Formula & Space group & System & Functional & Remark & Result \\
\hline
amorphous Si2N2O with 1.7 NH2, 3.4 OH and 3.4 NH per nm² & - & reaction C3H9OSi* + H* → C3H10OSi at a full inhibitor layer of (dimethylamino)trimethylsilane (bound by SiMe3(NMe2) + H* → SiC3H9* + C2H7N; 2.5 per nm²), 1.18 nm² cell & transition-state theory on r2SCAN+rVV10 & this method missed its lab check on layers' densities and losses; an upper limit; from a constrained structure, not a true saddle; its edge-sharing tetrahedra may be unusually reactive; one patch of a glass that a learned potential made; the slab has a lower form; with estimated vibrations & Arrhenius E$_a$ of the forward reaction at 250 °C 3.74 eV; log10(A/s⁻¹) for the forward reaction at 250 °C 13.5; log10 of the forward reaction rate constant in s⁻¹, T = 250 °C -22.6 \\
unmodified gold (111) & - & ordered monolayer of the carboxylic acid C9H18O2 (R-COOH → RCOO* + ½ H2, R = octyl), grafting density 5.49 molecules/nm², 2 per simulation cell & optB88-vdW on rev-vdW-DF2 geometries & not checked against measurements; noisy by about 0.05 eV; without the herringbone reconstruction & work function of the unfunctionalized surface 5.49 eV \\
C–H bond scission in adsorbed ethylcyclopentadienyl to give cyclo[C(CHCH$_3$)CHCHCHCH]* + H* on Ir(211) & - & - & harmonic transition-state theory on RPBE//rev-vdW-DF2 & the barrier may be too low, as DFT didn't follow the whole path & log10 of the forward rate coefficient in s⁻¹ at 200 °C 9.1; log10 of the forward rate coefficient in s⁻¹ at 300 °C 9.8; log10 of the forward rate coefficient in s⁻¹ at 400 °C 10.2; log10 of the backward rate constant in site⁻¹ s⁻¹ at 300 °C and unit coverages 6.9 \\
OH/H-terminated Si(100)-(2×1) (one of each per dimer, all OH on the same side of the dimer row) & - & band of the Si-O stretch of OH bonded to Hf and Si (one mode per cell) at the reacting site after the step O-H* + HfCl4 → O-HfCl3* + HCl, lateral cell size 1.2 nm² & rev-vdW-DF2 & the product may have lower forms & harmonic frequency 686 cm-1 \\
an intermediate of the gas-phase ligand exchange HfI4 + Al(CH3)3 → Hf(CH3)I3 + Al(CH3)2I & - & singlet, with both the old and the new bonds & PBE0-D3(BJ)//ωB97X-D3(BJ) & not checked against measurements & enthalpy at 298 K with respect to the infinitely separated reactants -70.3 kJ mol⁻¹ \\
gas-phase reaction Fe(nacnac)2 → Fe(nacnac) + nacnac & - & nacnac: N,N'-dimethyl-2,4-pentanediiminato & a collision-limit estimate on r2SCAN-D4//PBE0-D3(BJ) & not checked against measurements; a ground state's spin is unsure & upper bound on log10(k∞/s⁻¹) at 200 °C -27.7; upper bound on log10(k∞/s⁻¹) at 300 °C -19.2; upper bound on log10(k∞/s⁻¹) at 400 °C -13.2 \\
Ta2C & P-3m1 & Si on C's site & r²SCAN & not checked against measurements & dissolution energy of Si with bulk Si and diamond as reference states 4.22 eV \\
bare monoclinic ZrO2(-111) & - & ligand transfer O* + CCl4 → O-CCl3* + Cl*, which hands Cl to a top Zr atom (originally bonded to 6 O), 1.33 nm² cell & HSE06-D3(BJ)//r2SCAN+rVV10 & not checked against measurements & pre-reaction adsorption energy, negative for a bound state -0.88 eV \\
amorphous SiO$_2$ film surface with an areal OH density of 4.1/nm² & - & (2,4-dimethylpentadienyl)(ethylcyclopentadienyl)ruthenium adsorbed on a full inhibitor layer of bis(dimethylamino)dimethylsilane (bound by SiMe2(NMe2)2 + H* → SiC4H12N* + C2H7N; 2.1 per nm²), lateral cell area: 1.45 nm² & HSE06-D3(BJ)//r2SCAN+rVV10 & not checked against measurements; one patch of a glass that a learned potential made; the slab has a lower form & energy of molecular adsorption, with negative values meaning bound -0.87 eV \\
corundum (alumina) & - & defect pair of Ga replacing Al and H in an interstitial position, defect charge -1, C3 point symmetry & RPBE at r2SCAN's lattice & - & d(H–Ga) at the defect 1.587 Å \\
m-hafnium oxide & - & defect pair of Al replacing Hf and H in an interstitial position, charge -1, spin 1/2, about C1 symmetry, nucleus: Hf with 7 O at 2.05 to 2.36 Å and 1 H at 2.56 Å, with the most spin & DD-PBE0 on HSE06 geometries & this charge is never the stable one & atomic spin population (Voronoi partitioning) 0.277 electrons \\
a-InGaZnO$_4$ & - & Ga atom (bonded to 4 O at 1.82 to 1.86 Å), undefected host, quenched structure no. 4 & r2SCAN with semicore states & such values missed their lab check; a learned potential made the glass & ⁷¹Ga NMR quadrupolar coupling parameter C_Q -13.1 MHz \\
single Pd atom on freestanding pristine monolayer 1T-ZrS$_2$ & - & relaxed adsorbed position, 48 atoms per periodic cell of the sheet & HSE06+rVV10 on r2SCAN+rVV10 geometries & - & HOMO energy relative to the vacuum level on the atom's side -6.74 eV; E$_{LUMO}$ − E$_{vac}$ (atom side) -4.96 eV \\
amorphous 5:1:3 indium-gallium-zinc oxide & - & O atom (bonded to 2 In and 1 Ga at 1.80 to 2.19 Å), undefected host, quenched structure no. 1 & HSE06 on r2SCAN geometries & such values missed their lab check; a learned potential made the glass & ¹⁷O QCC (C_Q) 4.18 MHz \\
β-Si$_3$N$_4$(0001) with 6.0 surface NH$_2$ and 6.0 surface NH species per square nanometre & - & reaction N-H* + SiMe3(NHSiMe3) → N-SiMe3* + SiMe3(NH2) (first ligand exchange), 1.50 nm² slab cell & r2SCAN+rVV10 & - & new Si-N bond length in the product 1.72 Å \\
substitutional Sn on the B site (Sn_B) in freestanding monolayer h-BN & - & - & HSE06 & such sites, shapes and spins missed their lab check & total magnetic moment (spin only) in charge state +1 0.0 μB; nearest-neighbor Sn–N distance in charge state +1 1.91 Å; Bader charge of the Sn atom in charge state +1 2.03 e; total magnetic moment (spin only) in charge state 0 1 μB; nearest-neighbor Sn–N distance in charge state 0 2.00 Å; Bader charge of the Sn atom in charge state 0 1.62 e \\